Simulation summary

Crystal; Space group; Theory; Remark; E_mix (ref. W2VSnS8 and Mo2VSnS8, both Imm2) [meV atom⁻¹]
monoclinic SnVWMoS8; #8; MACE-MPA-0 (machine-learned potential); doubtful: it includes the strain energy of another functional's geometry; 1.099